tetragonal AgAlSnSe4 (silver aluminum tin selenide) in I-4 by r2SCAN+rVV10 → magnetic moment per atom 0.00 μB/atom